{"formula": "Zn3SeTeS", "sg": "Cc", "xc": "DFT (PBEsol)", "formation energy [eV per atom]": -0.61}
{"formula": "defect chalcopyrite cadmium aluminum selenide", "xc": "r2SCAN meta-GGA", "remark": "without LO-TO splitting", "highest Γ-point phonon frequency [1/cm]": 373}
{"formula": "Mg2Sc2S2Se3", "sg": "P-3m1", "case": "on the lattice of Mg2Ga2S2Se3", "xc": "r2SCAN+D3(BJ)", "lowest optical phonon frequency at Γ (imaginary shown as negative) [1/cm]": -44.96}
{"formula": "TiIrPt2", "sg": "P4/mmm", "xc": "rMS-RPBEl", "electronic density of states near the Fermi level (within about 0.2 eV) [states/eV per atom]": 0.538, "Fermi-surface average of vF [10⁵ m/s]": 4.220}
{"formula": "HgSbAs", "sg": "P3m1", "xc": "DFT (PBEsol)", "V/N [Å^3/atom]": 24.8}
{"formula": "InAl3Se4", "sg": "P63mc", "case": "at 1.5 GPa", "xc": "optB88-vdW", "computed energy band gap [eV]": 1.03}
{"formula": "PtAl5", "sg": "P-3m1", "xc": "r2SCAN meta-GGA", "V/N [Å^3/atom]": 15.7}
{"formula": "YTaGe", "sg": "P4/nmm", "case": "on the lattice of YZrGe", "xc": "HISS+SOC", "electronic density of states near the Fermi level (within about 0.2 eV) [states/eV per atom]": 0.754}
{"formula": "La2Pd3Ge", "sg": "R-3m", "xc": "PBEsol+DMFT", "long-time d-shell moment in the paramagnet (maximum over sites) [μ_B]": 0.016, "maximum equal-time d-shell moment [μ_B]": 0.755, "mass enhancement factor": 1.016}
{"formula": "BaCdBiH", "sg": "P3m1", "xc": "r2SCAN meta-GGA", "conduction-band effective mass [m₀]": 0.07}
{"formula": "Ag2ZnGa", "sg": "I-4m2", "xc": "MACE-MPA-0 (machine-learned potential)", "modulus of rigidity (Hill average) [GPa]": 13.31, "VRH-averaged elastic modulus E [GPa]": 37.49, "C11 [GPa]": 82.18, "C12 [GPa]": 71.97, "C13 [GPa]": 54.61, "C33 [GPa]": 91.98}
{"formula": "ScZrSi2P2", "sg": "P4mm", "case": "on the lattice of ScZrSi2As2", "xc": "DFT (PBEsol)", "remark": "doubtful", "electronic density of states near the Fermi level (within about 0.2 eV) [states/eV per atom]": 0.518}
{"formula": "Hf2TeSe", "sg": "Imma", "xc": "rVV10", "V/N [Å^3/atom]": 24.3}
{"formula": "palladium selenate", "sg": "C2/c", "case": "+3.6% uniaxial strain along [100], other dimensions held", "xc": "DFT (PBEsol)", "computed energy band gap [eV]": 1.27}
{"formula": "SrMg2Bi2", "sg": "I4/mmm", "case": "+2% biaxial strain in the (001) plane", "xc": "optB88-vdW", "remark": "without LO-TO splitting", "highest Γ-point phonon frequency [1/cm]": 234}
{"formula": "CuAgB2S4", "sg": "I-4", "case": "-1.2% biaxial strain in the (100) plane", "xc": "DFT (PBEsol)", "V/N [Å^3/atom]": 14.6}